First-principles data

## a-InGaZnO4 (low density, 5.53 g/cc), 13 O atoms (those within 4 Å of the defect) at an O vacancy (charge +2; the missing O was bonded to 1 In, 1 Ga and 2 Zn; nearest metals Ga at 2.4 Å, In at 2.5 Å, Zn at 2.5 Å, Zn at 2.8 Å and Ga at 3.2 Å)
r2SCAN meta-GGA results
remark: not checked against measurements; a learned potential made the glass; without the cell's charged background, about 0.2 eV higher per unit of positive charge
mean initial-state O 1s core-level shift (CLS) in binding energy vs. the same atoms without the defect: 0.36 eV